Simulation summary

formula & symmetry & system & functional & remark & result & measured \\
\hline
CuF$_2$ & - & sheet & PBEsol+U & - & CBM depth below vacuum 5.94 eV & - \\
CdGe$_2$SnTe$_5$ & P3m1 & at the lattice parameters of ZnGe$_2$SnTe$_5$ & DFT (PBE) & - & D(E) averaged from about 0.2 eV below to about 0.2 eV above E$_F$ 0.561 states/eV per atom & - \\
ordered PtGe$_{0.125}$Si$_{0.875}$ & Cm & - & DFT (PBE) & - & ρ$_{calc}$ 12.20 g cm⁻³; average nearest-neighbour interatomic distance 2.442 Å; a 12.04 Å; unit-cell edge length b 7.281 Å; unit cell dimension c 5.682 Å; β (conventional cell) 90.11 deg & - \\
t-Te & - & - & DFT (PBE) & - & bulk modulus 21 GPa & bulk modulus = 23 GPa (298 K) \\
CaNb2O6 & Pbcn & +1.5% biaxial strain in the (001) plane, other dimensions held & PET-MAD-S 1.6+D3(BJ) (machine-learned potential) & - & total energy per atom referenced to zero strain 3.808 meV per atom; average in-plane stress (tensile positive) 3.131 GPa & - \\
Cs2IBr & Fm-3m & -1.6% biaxial strain in the (001) plane & DFT (PBE) & - & total energy per atom referenced to zero strain 2.060 meV per atom; average in-plane stress (tensile positive) -0.442 GPa & - \\
PbCaCd$_2$O$_4$ & P4/mmm & - & DFT (PBEsol) & - & formation energy per atom -1.30 eV per atom & - \\
SnGe3 & P-4m2 & +2% biaxial strain in the (110) plane & DFT (PBEsol) & - & D(E) averaged from about 0.2 eV below to about 0.2 eV above E$_F$ 0.067 states/eV per atom; total energy per atom referenced to zero strain 6.015 meV per atom; average in-plane stress (tensile positive) 1.886 GPa & - \\
zinc-blende CdS & F-43m & - & DFT (PBE) & - & bulk modulus 54 GPa & CdS (hexagonal, P63mc): bulk modulus = 59 GPa (polycrystal, 293 K) \\
HfZr$_2$TiN$_4$ & Pmm2 & under uniaxial strain of +0.75% in the [100] direction & DFT (PBE) & - & a 3.210 Å; unit-cell edge length b 4.509 Å; unit cell dimension c 6.357 Å; ρ$_{calc}$ 8.390 g cm⁻³; average nearest-neighbour interatomic distance 2.226 Å; d$_{min}$(Ti–first shell) 2.194 Å & - \\
Pt$_2$Co$_2$SiGe$_3$ & Pm & - & DFT (LDA) & - & V/N 14.0 Å³ per atom & - \\
Ni3Au3Sn2 & Pm & +1% biaxial strain in the (001) plane, other dimensions held & DFT (PBE) & doubtful: the average over energy may be far from the value at the Fermi level itself, and can even change the other way & D(E) averaged from about 0.2 eV below to about 0.2 eV above E$_F$ 0.600 states/eV per atom & - \\
Bi$_2$Se$_3$ & - & sheet & DFT (PBE) & - & CBM depth below vacuum 4.52 eV & - \\
monoclinic HfO$_2$ & - & - & GLLB-SC & - & theoretical band gap 7.01 eV & band gap = 5.7 eV (monoclinic) \\
TiSi & Cmmm & - & RPBE & without LO-TO splitting & highest phonon wavenumber at q = 0 (without LO–TO splitting) 344 cm^-1 & - \\
AlNbN2Br2 & Pm & +0.5% biaxial strain in the (100) plane & PBE0@PBE & - & theoretical band gap 3.10 eV & - \\
Ba2SrTi3O9 & Pmm2 & +4.5% shear strain between [100] and [001] & SevenNet-0 (machine-learned potential) & doubtful: the cells may differ in a second way, such as a distortion that only some of them made, so their differences needn't come from the stated change & total energy per atom referenced to zero strain 6.092 meV per atom; shear component of the stress tensor 3.527 GPa & - \\
ordered Zr$_{0.75}$Hf$_{0.25}$O$_2$ & P4/mmm & - & GW (G0W0@PBE) & - & theoretical minimum vertical band gap 4.827 eV & - \\
TiTaVSi$_6$ & P2 & - & PET-MAD-S 1.6 (machine-learned potential) & - & Voigt–Reuss–Hill shear modulus 134.7 GPa; aggregate Young's modulus Y (VRH) 314.5 GPa; isotropic Poisson ratio (VRH) 0.167; longitudinal wave speed c$_L$ in a polycrystal 7.423 km/s; aggregate shear-wave velocity V$_S$ 4.691 km/s; Debye temperature from elastic constants 645.2 K & - \\
ordered Ge$_{0.5}$Si$_{0.5}$O$_2$ & P2$_1$ & - & DFT (PBEsol) & - & m$_h$* (harmonic average over directions) 2.365 m_0 & - \\
ordered Ge$_{0.25}$Si$_{0.75}$O$_2$ & Cmmm & - & DFT (PBEsol) & - & lowest zone-center optical phonon frequency (negative if imaginary) 200.4 cm^-1; ⟨ε$_∞$⟩ 3.670; long-wavelength refractive index n$_∞$ averaged over polarisation directions 1.916 & - \\
4H diamond (C) & P63/mmc & - & PET-OMat-S (machine-learned potential) & - & lowest zone-center optical phonon frequency (negative if imaginary) 395.6 cm^-1 & - \\
TlGaSSe & P$\bar{6}$m2 & under uniaxial strain of +2% in the [1$\bar{1}$00] direction & PBE+D3(BJ) & - & a 3.942 Å; unit cell dimension c 15.78 Å; ρ$_{calc}$ 6.101 g cm⁻³; average nearest-neighbour interatomic distance 2.538 Å; d$_{min}$(Se–first shell) 2.511 Å; longest Se–X distance (X = first-shell neighbor) 2.530 Å & - \\
ordered Sc$_{0.8}$In$_{0.2}$N & R$\bar{3}$m & - & PET-MAD-S 1.6 (machine-learned potential) & - & Voigt–Reuss–Hill shear modulus 143.7 GPa; aggregate Young's modulus Y (VRH) 346.8 GPa; elastic tensor component C$_{11}$ 408.3 GPa; elastic tensor component C$_{12}$ 97.17 GPa; elastic tensor component C$_{13}$ 87.96 GPa; elastic tensor component C$_{33}$ 408.3 GPa & - \\
ScTaS2 & P-3m1 & +1.5% biaxial strain in the (11-20) plane & DFT (PBE) & doubtful & D(E) averaged from about 0.2 eV below to about 0.2 eV above E$_F$ 0.284 states/eV per atom; Fermi-surface average of v$_F$ 3.018 10⁵ m/s & - \\
GeSb$_2$Te$_4$ & I$\bar{4}$m2 & - & PET-OMAD-S (machine-learned potential) & - & V/N 30.6 Å³ per atom & - \\
ordered AlAs$_{0.5}$Sb$_{0.5}$ & R3m & - & r²SCAN+rVV10 & - & theoretical band gap 0.89 eV & - \\
Ni$_2$Cu$_3$Al$_5$ & P4/mmm & - & DFT (LDA) & - & theoretical band gap 0.00 eV & - \\
ordered In$_{0.75}$Ga$_{0.25}$As & P$\bar{4}$3m & - & revPBE+D3 & doubtful; without LO-TO splitting & highest phonon wavenumber at q = 0 (without LO–TO splitting) 225 cm^-1 & - \\
PbSrTi$_2$O$_6$ & P4/mmm & - & DFT (r2SCAN) & - & m$_h$* (harmonic average over directions) 0.509 m_0 & - \\
sphalerite-type CdTe & - & (110) in-plane biaxial strain of -0.5% & PET-OMAD-S (machine-learned potential) & - & total energy per atom referenced to zero strain 0.330 meV per atom; average in-plane stress (tensile positive) -0.315 GPa & - \\
KAuO$_2$ & Cmcm & - & PBE+D3 & - & theoretical band gap 1.39 eV & - \\